Calculated properties

Ti₃Ta₂Zn (space group Cmmm, no. 65); DFT-PBEsol; volume: 16.3 Å³ per atom
CaV2O6 (space group C2/m); CHGNet 0.3.0 (machine-learned potential); volume: 16.0 Å³ per atom